PBE gives orthorhombic AlCsGeSe₄ (I222) a formation energy of -0.84 eV/atom.
r2SCAN predicts that rhombohedral AgF₃ (R3̄c) has a largest atomic moment of 0.47 μB, a magnetisation of 0.00 T and a lead of parallel spins over the best other order of -23 meV per magnetic atom.
r2SCAN gives monoclinic Cu₂K₂O₆Te (C2/m) a formation energy of -1.26 eV/atom.
r2SCAN predicts that UOsIrBe2 (P4/nmm) has a largest atomic moment of 1.79 μB, a magnetisation of 0.27 T, a size of the spin polarisation at Fermi level of 46 % and a lead of parallel spins over the best other order of 34 meV per magnetic atom.
PBE force theorem, Monte Carlo predicts that hexagonal MnTl₃Zr₅ (P6₃/mcm) (transition: Néel) has a Néel temperature by the force theorem of 93 K.
r2SCAN+U predicts that triclinic CuF₆V (P1̄) has a net magnetic moment of 0.00 μB/atom.
r2SCAN+U gives trigonal Cl₆TcV (P312) a volume of 24.6 Å³/atom.
HSE06 gives orthorhombic CsO₈W₂Y (Pccm) a volume of 16.6 Å³/atom.